{"compound": "rocksalt MgO with 2 Mg replaced by Be in a supercell of 16 formula units", "system": "single SQS, (001) film under +1% biaxial strain, space group P1, pseudocubic axes a ≤ b", "method": "PBEsol on r2SCAN+rVV10 geometries", "remark": "not checked against measurements", "mean Born dynamical charge of oxygen in the a direction [e]": -1.97, "average Born effective charge of O along the b axis [e]": -1.97, "average dynamical effective charge of oxygen in the c direction [e]": -1.96}
{"compound": "rutile TiO2 with 2 La for Ti and 1 O vacancy in 8 formula units", "system": "lowest arrangement found, (001) film at +2% biaxial strain, space group P1, the ideal rutile cell's axes a ≤ b", "method": "PBEsol on r2SCAN+rVV10 geometries", "remark": "not checked against measurements; the rutile cell is partly reconstructed", "mean Born dynamical charge of oxygen in the a direction [e]": -2.44, "average Born effective charge of O along the b axis [e]": -2.52, "average dynamical effective charge of oxygen in the c direction [e]": -2.89}
{"compound": "rocksalt MgO with 4 Mg replaced by Be in a supercell of 16 formula units", "system": "(111)-oriented film, 0% biaxial epitaxial strain, one SQS supercell, P1 symmetry, apc ≤ bpc ≤ cpc", "method": "PBEsol on r2SCAN+rVV10 geometries", "remark": "not checked against measurements; for one orientation of the dopants", "mean Born dynamical charge of oxygen in the a direction [e]": -1.94, "average Born effective charge of O along the b axis [e]": -1.95, "average dynamical effective charge of oxygen in the c direction [e]": -1.94}
{"compound": "rutile cell of 8 TiO2 formula units in which zirconium replaces 1 of the titanium atoms", "system": "(110) film at -2% biaxial strain, space group Imm2, the ideal rutile cell's axes a ≤ b", "method": "PBEsol on r2SCAN+rVV10 geometries", "remark": "not checked against measurements; for one orientation of the dopants", "mean Born dynamical charge of oxygen in the a direction [e]": -3.03, "average Born effective charge of O along the b axis [e]": -3.03, "average dynamical effective charge of oxygen in the c direction [e]": -3.68}
{"compound": "anatase TiO2 supercell of 16 formula units with 2 Ti replaced by Dy and 1 O vacancy", "system": "lowest in energy of the arrangements tried, cell shape and volume relaxed, space group P1, parent anatase cell axes with a ≤ b", "method": "PBEsol on r2SCAN+rVV10 geometries", "remark": "not checked against measurements; the anatase cell is probably only metastable", "mean Born dynamical charge of oxygen in the a direction [e]": -3.09, "average Born effective charge of O along the b axis [e]": -2.89, "average dynamical effective charge of oxygen in the c direction [e]": -2.70}
{"compound": "perovskite polymorph of NdAlO3", "system": "R-3c, cell relaxed at zero pressure, pseudocubic frame with a ≤ b ≤ c", "method": "PBEsol on r2SCAN+rVV10 geometries", "remark": "not checked against measurements; functionals give different space groups", "mean Born dynamical charge of oxygen in the a direction [e]": -2.39, "average Born effective charge of O along the b axis [e]": -2.39, "average dynamical effective charge of oxygen in the c direction [e]": -2.39}
{"compound": "anatase TiO2:In,Ta (4 In and 4 Ta at Ti sites, 8-formula-unit cell)", "system": "lowest-energy config. found, stress = 0, SG P2/c, ideal anatase axes, a ≤ b", "method": "PBEsol on r2SCAN+rVV10 geometries", "remark": "not checked against measurements", "mean Born dynamical charge of oxygen in the a direction [e]": -2.40, "average Born effective charge of O along the b axis [e]": -2.40, "average dynamical effective charge of oxygen in the c direction [e]": -2.31}
{"compound": "rutile TiO2 with 1 Hf for Ti in 8 formula units", "system": "(110) film at +2% biaxial strain, space group C2/m, the ideal rutile cell's axes a ≤ b", "method": "PBEsol on r2SCAN+rVV10 geometries", "remark": "not checked against measurements; for one orientation of the dopants; its symmetry isn't settled", "mean Born dynamical charge of oxygen in the a direction [e]": -2.86, "average Born effective charge of O along the b axis [e]": -2.86, "average dynamical effective charge of oxygen in the c direction [e]": -3.55}
{"compound": "rutile TiO2 with 2 Al for Ti and 1 O vacancy in 16 formula units", "system": "lowest arrangement found, (110) film clamped to the lattice of MoO2, space group C2, the ideal rutile cell's axes a ≤ b", "method": "PBEsol on r2SCAN+rVV10 geometries", "remark": "not checked against measurements; the rutile cell can't hold a distortion that may lower it; for one orientation of the dopants", "mean Born dynamical charge of oxygen in the a direction [e]": -2.53, "average Born effective charge of O along the b axis [e]": -2.53, "average dynamical effective charge of oxygen in the c direction [e]": -3.41}
{"compound": "layered Ruddlesden-Popper perovskite Sr4Ti3O10", "system": "(001) film at -3% biaxial strain, space group Cmce, the ideal Ruddlesden-Popper cell's axes a ≤ b", "method": "PBEsol on r2SCAN+rVV10 geometries", "remark": "not checked against measurements; the Ruddlesden-Popper cell can't hold tilts that may lower it", "mean Born dynamical charge of oxygen in the a direction [e]": -3.19, "average Born effective charge of O along the b axis [e]": -3.19, "average dynamical effective charge of oxygen in the c direction [e]": -2.80}
{"compound": "anatase TiO2 supercell of 8 formula units with 2 Ti replaced by Al and 2 H added interstitially", "system": "lowest in energy of the arrangements tried, cell shape and volume relaxed, space group P21, parent anatase cell axes with a ≤ b", "method": "PBEsol on r2SCAN+rVV10 geometries", "remark": "not checked against measurements", "mean Born dynamical charge of oxygen in the a direction [e]": -2.88, "average Born effective charge of O along the b axis [e]": -2.88, "average dynamical effective charge of oxygen in the c direction [e]": -2.30, "mean Born dynamical charge of hydrogen in the a direction [e]": 0.75, "average Born effective charge of H along the b axis [e]": 0.75, "average dynamical effective charge of hydrogen in the c direction [e]": 0.46}
{"compound": "perovskite polymorph of KTaO3", "system": "stress-free, space group Pm-3m, pseudocubic axes a ≤ b ≤ c", "method": "PBEsol on r2SCAN+rVV10 geometries", "remark": "not checked against measurements", "mean Born dynamical charge of oxygen in the a direction [e]": -3.30, "average Born effective charge of O along the b axis [e]": -3.30, "average dynamical effective charge of oxygen in the c direction [e]": -3.30}
{"compound": "rutile TiO2 with 2 La for Ti and 1 O vacancy in 8 formula units", "system": "lowest arrangement found, (101) film clamped to the lattice of MoO2, space group P1, the ideal rutile cell's axes", "method": "PBEsol on r2SCAN+rVV10 geometries", "remark": "not checked against measurements; the rutile cell is probably only metastable; the rutile cell is partly reconstructed; for one orientation of the dopants", "mean Born dynamical charge of oxygen in the a direction [e]": -2.47, "average Born effective charge of O along the b axis [e]": -2.48, "average dynamical effective charge of oxygen in the c direction [e]": -2.78}
{"compound": "rutile cell of 8 TiO2 formula units in which hafnium replaces 1 of the titanium atoms", "system": "(101) epilayer on RuO2 with no strain relaxation, P-1 structure, axes of the rutile prototype", "method": "PBEsol on r2SCAN+rVV10 geometries", "remark": "not checked against measurements; for one orientation of the dopants", "mean Born dynamical charge of oxygen in the a direction [e]": -3.18, "average Born effective charge of O along the b axis [e]": -3.02, "average dynamical effective charge of oxygen in the c direction [e]": -3.66}
{"compound": "anatase TiO2:Ce (1 Ce_Ti per 16 f.u.)", "system": "stress-free, space group C2, the ideal anatase cell's axes a ≤ b", "method": "PBEsol on r2SCAN+rVV10 geometries", "remark": "not checked against measurements", "mean Born dynamical charge of oxygen in the a direction [e]": -3.22, "average Born effective charge of O along the b axis [e]": -3.22, "average dynamical effective charge of oxygen in the c direction [e]": -2.83}
{"compound": "(Sc, Nb) co-doped SrHfO3 perovskite (1 Sc and 1 Nb on Hf sites per 8 f.u.)", "system": "zero-stress geometry in P-1, lowest-energy atomic arrangement found, axes chosen so that apc ≤ bpc ≤ cpc", "method": "PBEsol on r2SCAN+rVV10 geometries", "remark": "not checked against measurements", "mean Born dynamical charge of oxygen in the a direction [e]": -2.75, "average Born effective charge of O along the b axis [e]": -2.78, "average dynamical effective charge of oxygen in the c direction [e]": -2.78}
{"compound": "rutile TiO2 with 2 Ti replaced by Al and 1 oxygen vacancy in a supercell of 8 formula units", "system": "most energetically favorable configuration examined, (101) film epitaxially constrained to the SnO2 lattice, symmetry P1, ideal rutile parent-cell axes", "method": "PBEsol on r2SCAN+rVV10 geometries", "remark": "not checked against measurements", "mean Born dynamical charge of oxygen in the a direction [e]": -2.29, "average Born effective charge of O along the b axis [e]": -2.34, "average dynamical effective charge of oxygen in the c direction [e]": -2.97}
{"compound": "layered Ruddlesden-Popper perovskite Ca3Ti2O7", "system": "(001) film at -2% biaxial strain, space group Cmc21, the ideal Ruddlesden-Popper cell's axes a ≤ b", "method": "PBEsol on r2SCAN+rVV10 geometries", "remark": "not checked against measurements", "mean Born dynamical charge of oxygen in the a direction [e]": -3.01, "average Born effective charge of O along the b axis [e]": -3.01, "average dynamical effective charge of oxygen in the c direction [e]": -2.76}
{"compound": "anatase TiO2:Sn (2 Sn_Ti per 8 f.u.)", "system": "one SQS supercell relaxed to zero stress, C2/m symmetry, parent anatase axes, a ≤ b", "method": "PBEsol on r2SCAN+rVV10 geometries", "remark": "not checked against measurements", "mean Born dynamical charge of oxygen in the a direction [e]": -2.90, "average Born effective charge of O along the b axis [e]": -2.85, "average dynamical effective charge of oxygen in the c direction [e]": -2.58}
{"compound": "anatase TiO2 supercell of 8 formula units with 2 Ti replaced by B and 1 O vacancy", "system": "lowest in energy of the arrangements tried, cell shape and volume relaxed, space group P1, parent anatase cell axes with a ≤ b", "method": "PBEsol on r2SCAN+rVV10 geometries", "remark": "not checked against measurements; the anatase cell is probably only metastable", "mean Born dynamical charge of oxygen in the a direction [e]": -2.81, "average Born effective charge of O along the b axis [e]": -2.76, "average dynamical effective charge of oxygen in the c direction [e]": -2.19}
{"compound": "anatase-phase TiO2/ZrO2 superlattice with (100) interfaces", "system": "1 and 1 cation planes in turn, stress-free, space group P21/m, the ideal anatase cell's axes", "method": "PBEsol on r2SCAN+rVV10 geometries", "remark": "not checked against measurements", "mean Born dynamical charge of oxygen in the a direction [e]": -2.75, "average Born effective charge of O along the b axis [e]": -2.88, "average dynamical effective charge of oxygen in the c direction [e]": -2.62}
{"compound": "rutile TiO2–HfO2 with (001) superlattice ordering", "system": "1 and 3 cation planes in turn, stress-free, space group Cmmm, the ideal rutile cell's axes a ≤ b", "method": "PBEsol on r2SCAN+rVV10 geometries", "remark": "not checked against measurements", "mean Born dynamical charge of oxygen in the a direction [e]": -2.81, "average Born effective charge of O along the b axis [e]": -2.81, "average dynamical effective charge of oxygen in the c direction [e]": -3.27}
{"compound": "perovskite polymorph of KNbO3", "system": "(001) film, 0% epitaxial strain, R3m structure, pseudocubic cell with a ≤ b", "method": "PBEsol on r2SCAN+rVV10 geometries", "remark": "not checked against measurements", "mean Born dynamical charge of oxygen in the a direction [e]": -3.05, "average Born effective charge of O along the b axis [e]": -3.05, "average dynamical effective charge of oxygen in the c direction [e]": -3.04}
{"compound": "a (100) superlattice of anatase TiO2 and GeO2", "system": "1 and 1 cation planes in turn, stress-free, space group P21/m, the ideal anatase cell's axes", "method": "PBEsol on r2SCAN+rVV10 geometries", "remark": "not checked against measurements", "mean Born dynamical charge of oxygen in the a direction [e]": -2.55, "average Born effective charge of O along the b axis [e]": -2.66, "average dynamical effective charge of oxygen in the c direction [e]": -2.34}